{"compound": "Sc2AlN3", "space_group": "C2/m, No. 12", "method": "PET-OMAD-S (machine-learned potential)", "remark": "without LO-TO splitting", "highest zone-center phonon frequency [cm-1]": 744}